DFT-r2SCAN predicts that CrTiC(11-20) (R3m, no. 160) (slab thickness = 5.9 Å) has a surface energy σ of 3.03 J m-2.
DFT-r2SCAN gives Ga4CuCo5(1 1 0) (P4/mmm, no. 123) (slab thickness = 8.0 Å) a surface energy σ of 1.55 J m-2.
MS-B86bl predicts that MoNbN2(11-20) (P63/mmc, no. 194) (slab thickness = 7.2 Å) (remark: doubtful: it includes the strain energy of another functional's geometry) has a surface energy σ of 2.66 J m-2.
MACE-MPA-0 (machine-learned potential) gives the (101) surface of alpha-cristobalite GeO2 (P41212) (4.1 Å film) a surface energy σ of 0.34 J m-2.
DFT-PBEsol predicts that AlAgAu4Mg2(11-20) (R-3m, no. 166) (slab thickness = 6.8 Å) has a surface energy σ of 1.00 J m-2.
rigid-ion Morse (force field) gives ordered Si0.5Ge0.5O2(0 1 0) (Cmmm, no. 65) (slab thickness = 12.3 Å) a surface energy σ of 1.85 J m-2.
PET-OMat-S (machine-learned potential) gives In2Au2Ca(1 0 0) (I4/mmm, no. 139) (slab thickness = 4.3 Å) a surface energy σ of 0.55 J m-2.
DFT-HSE06 predicts that VAl2O5(0 0 1) (Cmcm, no. 63) (slab thickness = 14.3 Å) (remark: doubtful: it includes the strain energy of another functional's geometry) has a surface energy σ of 0.94 J m-2.